Simulation summary

## L12 Ni3Fe [Pm-3m], Mg substituting for Ni, 1 in 24
PBEsol results
remark: doubtful
total spin moment m_s of the cell: 37.37 Bohr magnetons

## NaMgLaTeO₆ [#11], point defect Nb_Te, 1 in 4
PBEsol results
remark: doubtful: the moment doesn't fit the electron count, so bands are partly filled on this k-mesh
total spin moment m_s of the cell: 0.750 Bohr magnetons
largest local spin magnetic moment μ_spin: 0.110 Bohr magnetons

## In₅Ga₂As₃Sb₄ [#8], point defect Sb_In× (site 5 of 5), 42-atom cell
PBEsol results
remark: doubtful: the moment doesn't fit the electron count, so bands are partly filled on this k-mesh
total spin moment m_s of the cell: 0.617 Bohr magnetons
largest local spin magnetic moment μ_spin: 0.098 Bohr magnetons

## Fe2O3 [R-3c], Ti substituting for Fe, 1 in 16
HSE06 results
total spin moment m_s of the cell: 54 Bohr magnetons
largest local spin magnetic moment μ_spin: 4.117 Bohr magnetons